Simulation summary

1. InGeSiP (space group No. 31): r²SCAN+rVV10 calculated direct band gap 0.98 eV
2. ZnIn₂₂SnO₃₂ (space group No. 111), (001) facet: GGA-PBEsol E_surf 0.60 J m⁻²
3. Cs₂MgSnTe₄ (space group No. 15): r²SCAN+rVV10 bulk modulus K 18 GPa
4. Pb₃BiTe₂ (space group No. 164): r²SCAN+rVV10 calculated band gap 0.00 eV